DFT results

VMoS2Se2 in P-6m2 / LDA (remark: doubtful: it includes the strain energy of another functional's geometry) / formation enthalpy: -0.88 eV per atom
Pb5C4Ge in R3m / LDA / formation enthalpy: 1.28 eV per atom
In2B5P7 in R3m / PBE / formation enthalpy: -0.13 eV per atom
ordered Ge0.5Sn0.5O2 in P21/c / r2SCAN / formation enthalpy: -1.81 eV per atom
SnSSe in P3m1 / optB86b-vdW / formation enthalpy: -0.46 eV per atom
ordered Si0.5Ge0.2Sn0.3 in R3m / PBE (remark: doubtful: it includes the strain energy of another functional's geometry) / formation enthalpy: 0.16 eV per atom
ordered Ba0.5Sr0.5ZrO3 in Fm-3m / MACE-MPA-0 (machine-learned potential) / formation enthalpy: -3.36 eV per atom
Ca2PF in R-3m / LDA (remark: doubtful: it includes the strain energy of another functional's geometry) / formation enthalpy: -2.10 eV per atom